1. GaB4As5 in Cm: r2SCAN meta-GGA mean distance from B to its 4 nearest neighbours 2.103 Å
2. As₅B₂GaIn₂ in Cm: r2SCAN meta-GGA mean distance from B to its 4 nearest neighbours 2.195 Å, mean distance from In to its 4 nearest neighbours 2.574 Å